Calculated properties

When the carbon–yttrium complex (C(Al)–Y(Al)) in alpha-Al2O3 [R-3c] (charge 0, spin 1/2, about C1 symmetry, nucleus: C with 3 O at 1.38 to 1.39 Å, part of the defect and with the most spin) is calculated with DFT-HSE06, the A_iso(¹³C) is 395 MHz, the axial component b of the carbon-13 hyperfine tensor (A∥ = a + 2b) is 78.4 MHz, the integrated spin magnetization in the atom's Voronoi volume is 0.662 electrons, the l = 0 projected spin population in the atom's PAW sphere is 0.064 electrons and the p-orbital spin population in the atom's PAW sphere is 0.388 electrons. We ran r2SCAN on HSE06 geometries on rhenium at a substitutional site (Re(C)) in C [Fd-3m] (charge 0, spin 1/2, about D2d symmetry, nucleus: C with 4 C at 1.52 to 1.54 Å, 5.06 Å from the atom with the most spin, mean of 4 alike) (remark: in a test radical the isotropic part was over 25% off the all-electron value) and found that its A_iso(¹³C) is 2.79 MHz and its axial component b of the carbon-13 hyperfine tensor (A∥ = a + 2b) is 0.25 MHz.